* the gas-phase dissociation ClF3 → ClF2 + F: r2SCAN-D4//ωB97X-D3(BJ) (remark: not checked against measurements) bond dissociation energy at 0 K 1.95 eV
* the gas-phase dissociation ScI2(OH) → ScI2 + OH: ωB97M-V//ωB97X-D3(BJ) (remark: not checked against measurements; unsure, as CCSD(T) disagrees) bond dissociation energy at 0 K 5.30 eV
* the gas-phase dissociation GeCl2(OH)2 → GeCl2(OH) + OH: CCSD(T)//ωB97X-D3(BJ) (remark: not checked against measurements) bond dissociation energy at 0 K 4.38 eV
* the gas-phase dissociation HfF(NMe2) → Hf(NMe2) + F: ωB97M-V//ωB97X-D3(BJ) (remark: not checked against measurements) bond dissociation energy at 0 K 6.82 eV
* the gas-phase dissociation 1-C4F8 → C2F5 + C2F3, parent molecule: octafluoro-1-butene: r2SCAN-D4//ωB97X-D3(BJ) (remark: not checked against measurements) bond dissociation energy at 0 K 4.24 eV
* the gas-phase dissociation TiCl3(OMe) → TiCl3 + OCH3: PBE0-D3(BJ)//ωB97X-D3(BJ) (remark: not checked against measurements) bond dissociation energy at 0 K 3.88 eV
* bond scission in a free Mo(CO)5(N2) molecule to form Mo(CO)5 and N2: PBE0-D3(BJ)//ωB97X-D3(BJ) (remark: not checked against measurements) bond dissociation energy at 0 K 0.87 eV
* bond scission in a free FeF(CO)3 molecule to form FeF(CO)2 and CO: ωB97M-V//ωB97X-D3(BJ) (remark: not checked against measurements; a ground state's spin is unsure) bond dissociation energy at 0 K 0.71 eV
* bond scission in a free InCl(NH3) molecule to form InCl and NH3: r2SCAN-D4//ωB97X-D3(BJ) (remark: not checked against measurements) bond dissociation energy at 0 K 0.47 eV
* gas-phase dissociation GaMe2F → GaMeF + CH3: ωB97M-V//ωB97X-D3(BJ) (remark: not checked against measurements) bond dissociation energy at 0 K 3.21 eV
* the gas-phase dissociation CH2SiMe3 → SiMe3 + CH2, parent molecule: trimethylsilylmethyl radical: CCSD(T)//ωB97X-D3(BJ) (remark: not checked against measurements) bond dissociation energy at 0 K 4.34 eV
* the gas-phase dissociation Mo(PF3)2 → Mo(PF3) + PF3: PBE0-D3(BJ)//ωB97X-D3(BJ) (remark: not checked against measurements; a ground state's spin is unsure) bond dissociation energy at 0 K 1.57 eV
* bond scission in a free SiF3(OSiH3) molecule to form SiF3 and SiH3O: CCSD(T)//ωB97X-D3(BJ) (remark: not checked against measurements) bond dissociation energy at 0 K 6.30 eV
* the gas-phase dissociation SeOF2 → SeF2 + O: CCSD(T)//ωB97X-D3(BJ) (remark: not checked against measurements) bond dissociation energy at 0 K 4.54 eV
* the gas-phase dissociation ZnH(OMe) → ZnH + OCH3: CCSD(T)//ωB97X-D3(BJ) (remark: not checked against measurements) bond dissociation energy at 0 K 3.88 eV
* gas-phase dissociation Ir(EtCp)(C2H4) → Ir(C2H4) + EtCp: r2SCAN-D4//ωB97X-D3(BJ) (remark: not checked against measurements) bond dissociation energy at 0 K 3.90 eV
* the gas-phase dissociation Hmmp → (CH3)2COH + CH2OMe, parent molecule: 1-methoxy-2-methyl-2-propanol: r2SCAN-D4//ωB97X-D3(BJ) (remark: not checked against measurements) bond dissociation energy at 0 K 3.13 eV
* gas-phase dissociation GaHMe2 → GaMe2 + H: B2GP-PLYP-D3(BJ)//ωB97X-D3(BJ) (remark: not checked against measurements) bond dissociation energy at 0 K 3.35 eV
* reaction MnOBr2(g) → MnBr2(g) + O(g): r2SCAN-D4//ωB97X-D3(BJ) (remark: not checked against measurements) bond dissociation energy at 0 K 3.31 eV
* the gas-phase dissociation CpH → Cp + H, parent molecule: cyclopentadiene: ωB97M-V//ωB97X-D3(BJ) (remark: not checked against measurements) bond dissociation energy at 0 K 3.44 eV
* gas-phase dissociation HfMeCl2 → HfCl2 + CH3: CCSD(T)//ωB97X-D3(BJ) (remark: not checked against measurements; spin-contaminated) bond dissociation energy at 0 K 3.03 eV
* gas-phase dissociation iPr-amd → (CH3)2CHNCNCH(CH3)2 + CH3, parent molecule: the neutral radical of the N,N'-diisopropylacetamidinato ligand: B2GP-PLYP-D3(BJ)//ωB97X-D3(BJ) (remark: not checked against measurements) bond dissociation energy at 0 K 0.81 eV
* gas-phase dissociation GeMe2Br2 → GeMe2Br + Br: ωB97M-V//ωB97X-D3(BJ) (remark: not checked against measurements) bond dissociation energy at 0 K 3.56 eV
* gas-phase dissociation InMe(OSiH3) → InMe + SiH3O: B2GP-PLYP-D3(BJ)//ωB97X-D3(BJ) (remark: not checked against measurements) bond dissociation energy at 0 K 2.82 eV